Simulation summary

When Hf substituting for Ta (site 1 of 2) in Ta3Mo13 (space group Amm2) (1 in 6) is calculated with HSE06, the density of states within about 0.4 eV of the Fermi level is 0.402 states/eV per atom. We ran HSE06+D3(BJ) on Sb substituting for Te (site 1 of 2) in Hf2Se3Te (space group P3m1) (1 in 8) and found that its density of states within about 0.4 eV of the Fermi level is 0.099 states/eV per atom.